{"formula": "CaCu", "sg": "P63/mmc", "case": "no spin", "xc": "DFT-r2SCAN", "calculated density [g/cc]": 3.23, "cohesive energy [eV per atom]": 3.09, "total DOS at the Fermi energy [per eV per atom]": 0.505, "experimental value": "CaCu (α, Pnma): density 3.52 g/cm³ (X-ray diffraction)"}
{"formula": "Ni₃P₅W", "sg": "C2/m", "xc": "r2SCAN+rVV10", "calculated density [g/cc]": 6.96, "energy relative to competing phases [meV per atom]": 136, "cohesive energy [eV per atom]": 4.90, "total DOS at the Fermi energy [per eV per atom]": 0.51}
{"formula": "AuCu₈Mn₄Ni₃", "sg": "P4/mmm", "case": "double counting: fixed, kelvin: 600", "xc": "r2SCAN+DMFT at 600 K with a fixed double counting, paramagnetic", "PM-state E_gap (DMFT) [eV]": 0.0, "largest PM-state long-lived site magnetic moment along one axis calculated with DMFT [Bohr magnetons]": 3.50, "largest DMFT instantaneous local moment m_inst along the spin quantisation axis [Bohr magnetons]": 3.64}
{"formula": "Nb₂O₅Ru", "sg": "P1̄", "xc": "DFT-r2SCAN", "remark": "the magnetic order is undecided", "maximum local magnetic moment [Bohr magnetons]": 0.11, "saturation magnetization [T]": 0.00, "absolute spin polarisation at the Fermi level [%]": 4, "energy advantage of parallel spin alignment over the best alternative arrangement [meV per magnetic atom]": 0.0}
{"formula": "Cu₂O₆RuZr", "sg": "P1", "xc": "DFT-r2SCAN", "enthalpy of formation [eV per atom]": -1.64}
{"formula": "YRuGaSb3", "sg": "I4/mmm", "xc": "r2SCAN+rVV10", "magnetic moment per atom [Bohr magnetons per atom]": 0.00}
{"formula": "(120)-oriented LuN₃Re surface", "sg": "Pnma", "xc": "DFT-r2SCAN", "specific surface energy [J/m2]": 1.33}
{"formula": "Au₂IrO₅Pt₂", "sg": "Pmn2₁", "case": "no spin", "xc": "DFT-r2SCAN", "calculated density [g/cc]": 14.01, "cohesive energy [eV per atom]": 4.41, "total DOS at the Fermi energy [per eV per atom]": 0.297}